Calculated properties

VReFe<sub>4</sub> (F-43m, #216) by SevenNet-0 (machine-learned potential) => shear modulus (Hill average) 82.65 GPa, Young's modulus (Hill average) 230.2 GPa, elastic constant C11 414.8 GPa, elastic constant C12 328.1 GPa, elastic constant C44 127.1 GPa, Poisson's ratio (Hill average) 0.393
MgZn<sub>5</sub>S<sub>4</sub>Te<sub>2</sub> (R3, #146) by PET-OMat-S (machine-learned potential) => elastic constant C44 19.34 GPa, Poisson's ratio (Hill average) 0.308, longitudinal speed of sound in a polycrystal 4.500 km/s, transverse speed of sound in a polycrystal 2.372 km/s, elastic Debye temperature 275.0 K
Li<sub>2</sub>CaGe (Fm-3m, #225) by HSEsol => Poisson's ratio (Hill average) 0.196, longitudinal speed of sound in a polycrystal 5.320 km/s, transverse speed of sound in a polycrystal 3.272 km/s, elastic Debye temperature 413.8 K
HgGaSbSe (R3m, #160), using the HgGaSbTe cell parameters by r2SCAN => mean distance to the nearest neighbour 2.629 Å, mean distance from the Se site to its 4 nearest neighbours 2.760 Å
C4H4I2HgN2 (C2/c) by r2SCAN+D3(BJ) => shear modulus (Hill average) 4.23 GPa, Young's modulus (Hill average) 11.00 GPa, Poisson's ratio (Hill average) 0.301, longitudinal speed of sound in a polycrystal 1.912 km/s, transverse speed of sound in a polycrystal 1.019 km/s
GeCl<sub>3</sub> (R-3, #148) by r2SCAN+D3(BJ) => volume 29.8 Å³ per atom
GeSe<sub>2</sub> (P4<sub>1</sub>2<sub>1</sub>2, #92), [100]–[001] shear strain: +4.5% by LDA => computed band gap 0.70 eV [measured: unstrained GeSe2 (amorphous): optical gap = 2.2 eV (optical absorption)]
MgCr<sub>5</sub>Te<sub>8</sub> (F-43m, #216) by MACE-MPA-0 (machine-learned potential) => bulk modulus 51 GPa
Al<sub>2</sub>PSb (P3m1, #156), using the Ga<sub>2</sub>PSb cell parameters by PET-MAD-S 1.6 (machine-learned potential) => shear modulus (Hill average) 33.97 GPa, Young's modulus (Hill average) 87.25 GPa, elastic constant C11 112.0 GPa, elastic constant C12 47.05 GPa, elastic constant C13 36.31 GPa, elastic constant C33 144.5 GPa
HfZr<sub>2</sub>TiN<sub>2</sub> (Amm2, #38) by PBEsol => reflectance at 589 nm 48.67 %, refractive index at 589 nm 3.203, extinction coefficient at 589 nm 2.701, refractive index at 193 nm 1.881, extinction coefficient at 193 nm 2.002
Y2Ni4In3 (P-3m1) by r2SCAN+rVV10 => density of states within about 0.2 eV of the Fermi level 0.598 states/eV per atom
C<sub>4</sub>H<sub>8</sub>N<sub>10</sub>S<sub>8</sub> (P-1, #2) by r2SCAN+D4 (remark: without LO-TO splitting) => highest zone-center phonon frequency 3380 cm⁻¹
BeZnTe<sub>2</sub> (Pm, #6), Pm-type order, 58% pairs of dissimilar atoms by MACE-MPA-0 (machine-learned potential) => volume 26.4 Å³ per atom
PdNiInSn (P4mm), on the lattice of PdNiInBi by LDA => computed band gap 0.00 eV
PbZrO<sub>3</sub> (P2<sub>1</sub>/m, #11) by PET-MAD-S 1.6+D3(BJ) (machine-learned potential) => shear modulus (Hill average) 50.53 GPa, Young's modulus (Hill average) 130.5 GPa, Poisson's ratio (Hill average) 0.291, longitudinal speed of sound in a polycrystal 4.523 km/s, transverse speed of sound in a polycrystal 2.455 km/s, elastic Debye temperature 340.6 K
C4H6Te2 (Fdd2) by r2SCAN+D3(BJ) => density 2.764 g/cm³, mean distance to the nearest neighbour 1.302 Å, lattice constant b 37.13 Å, lattice constant c 5.568 Å, mean distance from the Te site to its first shell of neighbours 1.667 Å
IrPtAg<sub>2</sub>Al<sub>4</sub> (P4mm, #99) by SevenNet-l3i5 (machine-learned potential) => formation energy -0.54 eV per atom
NiPd<sub>3</sub>Ge<sub>4</sub> (Pm, #6) by r2SCAN => computed band gap 0.00 eV
YCu<sub>2</sub>P<sub>2</sub>Te<sub>2</sub>O<sub>4</sub> (I4/mmm, #139) by SevenNet-l3i5 (machine-learned potential) (remark: doubtful: it includes the strain energy of another functional's geometry) => formation energy -1.06 eV per atom
Hg3Zn4Te7 (R3m), -4.5% biaxial strain in the (0001) plane by r2SCAN => energy relative to the unstrained cell 36.15 meV/atom, mean in-plane stress, positive in tension -4.262 GPa
GaBN<sub>2</sub> (P-4m2, #115), +2% axial strain in the [110] direction by PBEsol => energy relative to the unstrained cell 3.210 meV/atom, uniaxial stress, positive in tension 6.404 GPa
Ag<sub>2</sub>HgGeS<sub>2</sub>Te<sub>2</sub> (Aem2, #39) by PBEsol => volume 26.6 Å³ per atom
Mo<sub>2</sub>Ni (I4/mcm, #140) by LDA => computed band gap 0.00 eV
ZnPt<sub>4</sub>Ni<sub>2</sub>Pd<sub>2</sub> (Imm2, #44) by r2SCAN => formation energy -0.18 eV per atom
Lu<sub>2</sub>O<sub>3</sub> (Cmcm, #63), -3% isotropic strain within the (010) plane by r2SCAN+rVV10 => computed band gap 2.71 eV [measured: unstrained Lu2O3 (cubic, Ia-3): band gap = 5.8 eV]
LaHgGa (P6<sub>3</sub>/mmc, #194) by r2SCAN => density of states within about 0.2 eV of the Fermi level 0.630 states/eV per atom
Sc<sub>2</sub>Al<sub>2</sub>GaN<sub>5</sub> (R-3m, #166) by PBEsol0 => bulk modulus 254 GPa
Cu<sub>2</sub>CdSnS<sub>4</sub> (Pmm2, #25) by PBEsol => reflectance at 589 nm 24.03 %, refractive index at 589 nm 2.660, extinction coefficient at 589 nm 0.781, refractive index at 193 nm 2.206, extinction coefficient at 193 nm 1.871
Ta<sub>4</sub>Ir<sub>3</sub> (P6/mmm, #191) by r2SCAN => density of states within about 0.2 eV of the Fermi level 0.646 states/eV per atom
Mg<sub>2</sub>SnSe<sub>4</sub> (I-42m, #121) by SG4 => mean electron effective mass 0.22 electron masses
LiOsBr6 (lithium osmium bromide) (R-3m, no. 166), at 1 GPa by AM05 => density of states within about 0.2 eV of the Fermi level 0.992 states/eV per atom
TaPtS<sub>2</sub>Se<sub>2</sub> (P2/m, #10), at a pressure of 2 GPa by r2SCAN+rVV10 => density of states within about 0.2 eV of the Fermi level 0.523 states/eV per atom